Compound & System & Theory & Remark & Magnetic moment of the Mn solute [μB] \\
\hline
Mn substituting for Si at the Σ9 (221)[1-10] symmetric tilt grain boundary in fluorite CoSi2 & 0.79 solute atoms per nm² & DFT (LDA) & the functionals differ on the solute's moment & 0.00 \\
Mn in fcc Cu (at the Σ7 (321)[-111] STGB) & dopant on Cu site, 1.05 dopant atoms/nm² & DFT-PBEsol & - & 3.78 \\
Mn replacing Ni at a (011) twin boundary in NiSi (MnP-type) & with 3.01 solute atoms per square nanometre & DFT-r2SCAN & the functionals differ on the solute's moment & 1.42 \\
Mn substituting for Al at the Σ5 (310)[001] symmetric tilt grain boundary in θ-CuAl2 & with 1.1 solute atoms per square nanometre & DFT-PBEsol & may include another fault beside the boundary & 3.31 \\